Na3NiSc2O6 (C2/m) by r²SCAN+U shifted to the HSE06 gap => refractive index at 589 nm (at 30° from c) 1.97, refractive index at 589 nm (at 6° from b) 2.18, refractive index at 589 nm (at 13° from a) 2.36
perovskite TmVO3 by r²SCAN+U shifted to the HSE06 gap => refractive index at 589 nm (along a) 2.22, refractive index at 589 nm (along b) 2.16, refractive index at 589 nm (along c) 2.14
TmInSnCl6 (P312) by r²SCAN+rVV10 shifted to the HSE06 gap => refractive index at 589 nm (across c) 2.04, refractive index at 589 nm (along c) 1.98
NbSeS (P63mc) by r²SCAN+rVV10 shifted to the HSE06 gap => refractive index at 589 nm (across c) 3.05, refractive index at 589 nm (along c) 2.47
KCdAsBr6 (P312) by r²SCAN+rVV10 shifted to the HSE06 gap => refractive index at 589 nm (across c) 2.21, refractive index at 589 nm (along c) 2.17
K2MgCoF6 (P4/mmm) by r²SCAN+U shifted to the HSE06 gap => refractive index at 589 nm (across c) 1.47, refractive index at 589 nm (along c) 1.46
C8H12N2O3 (P-1) by r²SCAN+rVV10 shifted to the HSE06 gap => refractive index at 589 nm (at 15° from a) 1.51, refractive index at 589 nm (at 45° from c) 1.92, refractive index at 589 nm (at 42° from b) 1.94
LiSrGdSe3 (C2/m) by r²SCAN+rVV10 shifted to the HSE06 gap => refractive index at 589 nm (along c) 2.53, refractive index at 589 nm (perpendicular to the bc plane) 2.60, refractive index at 589 nm (along b) 2.61
Sr2Cu3O5 (Immm) by r²SCAN shifted to the HSE06 gap => refractive index at 589 nm (along a) 2.11, refractive index at 589 nm (along b) 3.26, refractive index at 589 nm (along c) 2.77
RbLi2(NH2)3 (Cmcm) by r²SCAN+rVV10 shifted to the HSE06 gap => refractive index at 589 nm (along a) 1.62, refractive index at 589 nm (along b) 1.62, refractive index at 589 nm (along c) 1.71
SrAtF (P4/nmm) by r²SCAN shifted to the HSE06 gap+SOC => refractive index at 589 nm (across c) 2.13, refractive index at 589 nm (along c) 2.02
C22H14Br2F4N6O2Zn (C2) by r²SCAN+rVV10 shifted to the HSE06 gap => refractive index at 589 nm (at 11° from c) 1.76, refractive index at 589 nm (along b) 1.87, refractive index at 589 nm (at 20° from a) 2.02